First-principles data

## cubic LiWF6 (Fm-3m), magnesium-for-lithium substitution, substituted fraction x = 1/4
r2SCAN results
cell parameter a: 7.821 Å
average distance from the dopant site to its 6 nearest neighbors: 1.956 Å
volume change per atom: 1.440 %

## tetragonal HfZr2NbN4 (P4/mmm), bismuth-for-zirconium substitution, substituted fraction x = 1/8
r2SCAN results
cell parameter a: 3.225 Å
cell length c: 9.165 Å
average distance from the dopant site to its 6 nearest neighbors: 2.376 Å
volume change per atom: 2.472 %